First-principles data

| compound | case | method | remark | net Ru growth per cycle (300 °C) [atoms/nm²] | net Ru growth per cycle (400 °C) [atoms/nm²] |
|---|---|---|---|---|---|
| RuO4/H2 thermal ALD process for Ru on Ru(10-15) | doses: 10 Pa for 2 s then 100 Pa for 10 s, with 5 s purges | a mean-field microkinetic model on r2SCAN+rVV10//rev-vdW-DF2 (worse than guessing on published processes) | this model missed its lab check; every site acts as a step edge in the model; self-limited growth | 4.8 | 4.6 |